At the r²SCAN+D3(BJ)-ATM level, SnCeO4 in P4/nmm, no. 129 (periodic 2/2 multilayer) shows a volume per atom of 12.1 Å³/atom.

According to mTASK, a freestanding sheet of Te2Se (bilayer, 180° twist, Te on top of Te) (remark: doubtful) has a valence band maximum below the vacuum level of 5.68 eV.

At the MACE-MPA-0 (machine-learned potential) level, BaAu2AlGa in Pmm2 (1 + 1 superlattice) shows an isotropic shear modulus μ (Hill approximation) of 24.17 GPa, a Hill Young's modulus EH of 63.72 GPa, a maximum phonon frequency at Γ (simulation cell) of 231.8 1/cm, a Poisson's ratio from the Hill-averaged bulk and shear moduli of 0.318, a longitudinal wave velocity of the polycrystalline aggregate of 3.194 km/s and a transverse acoustic velocity vT in polycrystalline form of 1.649 km/s.

At the PBEsol level, ordered Hf0.5Ti0.5Ir in Pmmm, no. 47 (periodic 3/3 multilayer) shows a heat of formation of -0.88 eV per atom.